Calculated properties

formula  space group  theory  net spin moment [μB per atom]
cesium tetrachloroaluminate  I4/mcm, No. 140  r2SCAN+rVV10  0.0